Simulation summary

| Formula | Symmetry | Case | Theory | Remark | Result |
|---|---|---|---|---|---|
| tetragonal Nb2Ni(1 0 0) surface | I4/mcm, #140 | slab thickness = 9.2 Å | GGA-PBEsol | - | electronic density of states near the Fermi level (within about 0.2 eV) 1.217 states/eV per atom |
| tetragonal MnCo4Ge6(0 0 1) surface | I-42m, #121 | slab thickness = 4.3 Å | PBEsol+SOC | - | electronic density of states near the Fermi level (within about 0.2 eV) 0.822 states/eV per atom; largest on-site spin moment 3.979 Bohr magnetons; maximum absolute local orbital moment 0.035 Bohr magnetons |
| tetragonal CaNiSb2(1 0 0) surface | P4/nmm, #129 | slab thickness = 10.8 Å | r2SCAN+rVV10 | doubtful | electronic density of states near the Fermi level (within about 0.2 eV) 0.613 states/eV per atom |
| tetragonal RhCu4Zn5(1 1 0) surface | P4/mmm, #123 | slab thickness = 8.3 Å | BEEF-vdW | - | electronic density of states near the Fermi level (within about 0.2 eV) 0.386 states/eV per atom |
| SrZnGa2 | Cmcm | (001) surface, 6.7 Å film | GGA-PBEsol | doubtful | electronic density of states near the Fermi level (within about 0.2 eV) 0.402 states/eV per atom |
| orthorhombic MgHf3N(1 1 0) surface | Cmcm, #63 | slab thickness = 12.5 Å | BEEF-vdW | - | electronic density of states near the Fermi level (within about 0.2 eV) 0.867 states/eV per atom |
| tetragonal TaPd2Cu | P4/mmm, #123 | - | GGA-PBEsol | - | electronic density of states near the Fermi level (within about 0.2 eV) 0.578 states/eV per atom; average electron speed at the Fermi level 4.656 10⁵ m/s |
| Zr2Ir6B | Fm-3m | (111) surface, 9.3 Å film | GGA-PBEsol | - | electronic density of states near the Fermi level (within about 0.2 eV) 0.376 states/eV per atom |
| tetragonal Y4SiSe3(1 0 0) surface | I4/mmm, #139 | slab thickness = 11.4 Å | GGA-PBEsol | - | electronic density of states near the Fermi level (within about 0.2 eV) 0.302 states/eV per atom |
| Hf2MoPtSi2 | Pmn21 | (100) surface, 11.1 Å film | r²SCAN | - | electronic density of states near the Fermi level (within about 0.2 eV) 0.542 states/eV per atom |
| rhombohedral MgNi4Ga3(10-10) surface | R-3m, #166 | slab thickness = 4.7 Å | HSE | doubtful: the cells may differ in a second way, such as a distortion that only some of them made, so their differences needn't come from the stated change | electronic density of states near the Fermi level (within about 0.2 eV) 0.383 states/eV per atom |
| Pd3In2Sb | - | (110)-oriented film, thickness t ≈ 12 Å (ordered-cell indices), Tl substitution at the outermost In sites | GGA-PBEsol | - | electronic density of states near the Fermi level (within about 0.2 eV) 0.466 states/eV per atom |
| Sc2Cu2Sn | Cmmm | - | vdW-DF3-opt1 | - | electronic density of states near the Fermi level (within about 0.2 eV) 0.785 states/eV per atom |
| CoNiCu3 | I4mm | (110) surface, 3.5 Å film | GGA-PBEsol | - | electronic density of states near the Fermi level (within about 0.2 eV) 0.946 states/eV per atom; near-EF spin polarization -56.31 %; largest on-site spin moment 1.856 Bohr magnetons |
| monoclinic CaAgGe2 | P21/m, #11 | - | LDA | - | electronic density of states near the Fermi level (within about 0.2 eV) 0.240 states/eV per atom |
| tetragonal Fe4Pt5Ni4(1 0 1) surface | I4/m, #87 | slab thickness = 6.9 Å | GGA-PBEsol | - | electronic density of states near the Fermi level (within about 0.2 eV) 1.085 states/eV per atom; near-EF spin polarization -62.33 %; largest on-site spin moment 3.099 Bohr magnetons |
| tetragonal ZrPt2Si2 | P4/nmm, #129 | - | HSE | - | electronic density of states near the Fermi level (within about 0.2 eV) 0.298 states/eV per atom |
| tetragonal ScNiAlN(1 0 0) surface | P4/nmm, #129 | slab thickness = 9.9 Å | r2SCAN+rVV10 | - | electronic density of states near the Fermi level (within about 0.2 eV) 0.489 states/eV per atom |
| tetragonal Hf3Cu(1 1 0) surface | P4/mmm, #123 | slab thickness = 8.8 Å | r²SCAN | doubtful | electronic density of states near the Fermi level (within about 0.2 eV) 1.136 states/eV per atom |
| CuAl8 | - | (100)-oriented film, around 8 Å thick, {110} surface in the parent cubic setting, substitutional Co on the outermost Al sites | HSE | - | electronic density of states near the Fermi level (within about 0.2 eV) 0.279 states/eV per atom; near-EF spin polarization 6.51 %; largest on-site spin moment 1.873 Bohr magnetons |
| trigonal Mg2Sc3Pd4 | P-3m1, #164 | - | GGA-PBEsol | - | electronic density of states near the Fermi level (within about 0.2 eV) 0.770 states/eV per atom; arithmetic mean of the Voigt and Reuss shear moduli 20.04 GPa; aggregate Young's modulus Y (VRH) 56.19 GPa; elastic stiffness coefficient c11 153.3 GPa; elastic stiffness coefficient c12 84.63 GPa; elastic stiffness coefficient c13 58.65 GPa |
| cubic MnRhTe(1 1 0) surface | F-43m, #216 | slab thickness = 10.7 Å | HSEsol | - | electronic density of states near the Fermi level (within about 0.2 eV) 0.361 states/eV per atom; near-EF spin polarization 56.02 %; largest on-site spin moment 4.356 Bohr magnetons |
| orthorhombic CaCu2GaGe | Imm2, #44 | - | GGA-PBEsol | - | electronic density of states near the Fermi level (within about 0.2 eV) 0.397 states/eV per atom |
| tetragonal BaZrIr(1 0 0) surface | P4/nmm, #129 | slab thickness = 9.3 Å | r2SCAN+SOC | - | electronic density of states near the Fermi level (within about 0.2 eV) 1.113 states/eV per atom |
| Ni2AgSi | P4/mmm | - | rev-vdW-DF2 | - | electronic density of states near the Fermi level (within about 0.2 eV) 0.384 states/eV per atom; average electron speed at the Fermi level 5.578 10⁵ m/s |
| Zr3N2 | R3m | (11-20) surface, 4.8 Å film | LDA | - | electronic density of states near the Fermi level (within about 0.2 eV) 0.846 states/eV per atom |
| orthorhombic TiV2Mn | Immm, #71 | - | BEEF-vdW | - | electronic density of states near the Fermi level (within about 0.2 eV) 1.032 states/eV per atom; average electron speed at the Fermi level 3.026 10⁵ m/s |
| hexagonal Mg3La3PdIn2(10-10) surface | P-62m, #189 | slab thickness = 19.8 Å | r²SCAN | - | electronic density of states near the Fermi level (within about 0.2 eV) 0.983 states/eV per atom |
| monoclinic MgHf2S4(1 1 0) surface | C2/m, #12 | slab thickness = 10.2 Å | BLYP | - | electronic density of states near the Fermi level (within about 0.2 eV) 0.390 states/eV per atom |
| monoclinic In3Al2P5(1 0 0) surface | C2/m, #12 | slab thickness = 16.2 Å | GGA-PBEsol | doubtful | electronic density of states near the Fermi level (within about 0.2 eV) 0.298 states/eV per atom |
| Ge3Si2C | P3m1 | (11-20) surface, 9.2 Å film | GGA-PBEsol | - | electronic density of states near the Fermi level (within about 0.2 eV) 0.186 states/eV per atom |
| hexagonal TaTe2 | P-6m2, #187 | 2D sheet, 2-layer stack | LDA | - | electronic density of states near the Fermi level (within about 0.2 eV) 0.925 states/eV per atom |